Calculated properties

Calculations on a surface Ru atom (bonded to 9 Ru, and to O of the adsorbate; level with the adsorbate-free surface's top heavy atom; one of 2 alike) beside intact adsorbed SO2 on clean Ru(0001) (surface coverage 0.99 nm⁻²) with r2SCAN+rVV10 yield a length of the shortest ruthenium–ruthenium bond of 2.57 Å, a maximum Ru–Ru bond length of 2.77 Å and a bond length between surface Ru and adsorbate O of 2.08 Å.